r²SCAN gives an O atom (bonded to 1 In, 1 Ga and 1 Zn; 3.63 Å from the defect) at interstitial H (charge +1; as a hydroxyl; nearest metals Ga at 2.4 Å, Zn at 2.6 Å, Ga at 3.2 Å, In at 3.2 Å and Ga at 3.4 Å) in underdense amorphous InGaZnO4 of density 4.75 g/cm³ (remark: not checked against measurements; a learned potential made the glass; includes a lasting rearrangement of the glass; without the cell's charged background, about 0.2 eV higher per unit of positive charge; with the core hole its sign may differ) an initial-state ΔBE(O 1s) vs. the O mean in the defect-free film of -0.04 eV and an initial-state oxygen 1s core-electron binding energy minus that of the same atom without the defect of -0.06 eV.
r²SCAN predicts that an O atom (bonded to 1 In and 2 Ga; 3.01 Å from the defect) at an O vacancy (charge +2; the missing O was bonded to 1 In and 2 Ga; nearest metals In at 2.1 Å, Ga at 2.3 Å, Ga at 2.5 Å, Ga at 2.6 Å and Ga at 3.5 Å) in a-InGaZnO (In:Ga:Zn = 2:3:1) (remark: not checked against measurements; a learned potential made the glass; without the cell's charged background, about 0.2 eV higher per unit of positive charge; with the core hole its sign may differ) has an initial-state ΔBE(O 1s) vs. the O mean in the defect-free film of 0.22 eV and an initial-state oxygen 1s core-electron binding energy minus that of the same atom without the defect of 0.16 eV.
r²SCAN gives an O atom (bonded to 2 In and 2 Zn; 2.85 Å from the defect) at an O vacancy (charge 0; the missing O was bonded to 4 Zn; nearest metals Zn at 1.5 Å, Zn at 1.9 Å, Zn at 2.2 Å, Zn at 2.3 Å and Zn at 3.3 Å) in amorphous In-Zn mixed oxide with a molar In-to-Zn ratio of 1:3 (remark: not checked against measurements; a learned potential made the glass; includes a lasting rearrangement of the glass; with the core hole its sign may differ) an initial-state ΔBE(O 1s) vs. the O mean in the defect-free film of -0.01 eV and an initial-state oxygen 1s core-electron binding energy minus that of the same atom without the defect of 0.20 eV.
r²SCAN predicts that an O atom (bonded to 2 In and 1 Zn; 3.55 Å from the defect) at interstitial H (charge +1; as a hydroxyl; nearest metals Zn at 2.5 Å, Zn at 2.6 Å, Ga at 2.7 Å, In at 2.7 Å and In at 2.9 Å) in a-InGaZnO (In:Ga:Zn = 2:2:1) (remark: not checked against measurements; a learned potential made the glass; without the cell's charged background, about 0.2 eV higher per unit of positive charge; with the core hole its sign may differ) has an initial-state ΔBE(O 1s) vs. the O mean in the defect-free film of -0.41 eV and an initial-state oxygen 1s core-electron binding energy minus that of the same atom without the defect of 0.24 eV.